Calculated properties

formula & space group & case & functional & remark & result \\
\hline
α-Al$_2$O$_3$(0001) (hydroxylated, bridging OH: 15.3 nm⁻²) & - & band of the O-H stretch of hydrogen-bonded OH bonded to two Al and Hf (the lower in wavenumber of 2 such; one mode per cell) at the reacting site after the step O-H* + Hf(OMe)4 → O-Hf(OMe)3* + MeOH, 1.4 nm² cell & rev-vdW-DF2 & such values missed their lab check in r2SCAN+rVV10; the product may have lower forms & vibrational frequency in the harmonic approximation 3478 cm⁻¹ \\
ordered In$_{0.125}$Al$_{0.875}$N & Cm, monoclinic & substitutional rhenium impurity at the indium site, an ordered alloy & DD-RSH-CAM & - & zero-phonon line for hole capture in charge state +1 2.87 eV; d$_{FC}$ (hole capture, initial charge state +1) 0.74 eV; mean phonon energy E$_{ph}$ for capture of a hole by the +1 charge state 79 meV; lower bound on the HR factor for hole capture at charge +1 9.4; classical activation energy for non-radiative capture of a hole by the defect with charge +1 1.52 eV; luminescence peak if a centre of charge +1 captures a hole radiatively 2.12 eV \\
amorphous ZrO2 on amorphous Al2O3 & - & Zr atom (bonded to 6 O at 2.02 to 2.27 Å; 4.2 Å from the defect's centre; 4.9 Å into the amorphous ZrO2 from the interface) at interstitial H (charge +1; 2.4 Å into the amorphous ZrO2 from the interface) in a stack & HSE06 ΔSCF & atoms' shifts narrowly missed their lab check; one small model of the interface & Zr 3d CLS vs. the same atom with the defect absent 0.14 eV \\
bare Mo(110) & - & C atom (bonded to 2 H and 2 C; one of 2 alike) of intact adsorbed BuOH, coverage 0.89 per nm² & r2SCAN ΔSCF on r2SCAN+rVV10 geometries & not checked against measurements & core-level C 1s binding-energy shift (relative to C bonded to 2 H and 2 C in gaseous BuOH, a mean over 2 such atoms, after adding the adsorbate-free surface's work function) -0.63 eV; initial-state part of the C 1s shift (relative to C bonded to 2 H and 2 C in gaseous BuOH, a mean over 2 such atoms, after adding the adsorbate-free surface's work function) 1.45 eV; final-state (screening) part of the C 1s shift (relative to C bonded to 2 H and 2 C in gaseous BuOH, a mean over 2 such atoms, after adding the adsorbate-free surface's work function) -2.08 eV \\
amorphous In-Ga-Zn oxide (In:Ga:Zn = 1:2:1) & - & O atom (bonded to 1 In, 1 Ga and 1 Zn; 2.03 Å from the defect) at interstitial H (charge -1; as a hydroxyl; nearest metals Zn at 2.2 Å, Ga at 2.2 Å, In at 2.7 Å, Zn at 2.8 Å and Ga at 3.1 Å) & r²SCAN & such values missed their lab check; a learned potential made the glass; metals trap two of the electrons, and in HSE06 such forms are almost never as stable as charge +1 & NQCC C_Q for ¹⁷O 4.34 MHz; electric field gradient asymmetry parameter 0.20 \\
diniobium nitride (Nb$_2$N) & P$\bar{3}$1m, trigonal & palladium diffusion by exchange with a vacancy, on Nb's site, paired with a vacancy of Nb & r²SCAN & this method missed its lab check & E$_a$ for diffusion at constant c$_v$ 2.88 eV \\
amorphous oxide with a metal composition of In:Ga:Zn = 2:1:2 & - & O atom (bonded to 4 In at 2.12 to 2.53 Å), defect-free, quenched sample 7 & r²SCAN & such values missed their lab check; a learned potential made the glass & NQCC C_Q for ¹⁷O -3.66 MHz; electric field gradient asymmetry parameter 0.40 \\
zirconium orthosilicate (ZrSiO$_4$) & I4$_1$/amd, tetragonal & substitutional nitrogen impurity at the oxygen site adjacent to a substitutional nitrogen impurity at the oxygen site, in its lowest form at each charge & r²SCAN & not checked against measurements & P$_{min}$ (q = 0), lowest principal value of the elastic dipole tensor P$_{ij}$ (P > 0 for expansion) -4.8 eV; second-largest principal component of the elastic dipole tensor for charge state 0 (positive if the defect expands the lattice) 4.9 eV; P$_1$ in the 0 charge state (elastic dipole principal values ordered P$_1$ ≥ P$_2$ ≥ P$_3$, positive for dilatation of the crystal) 9.6 eV \\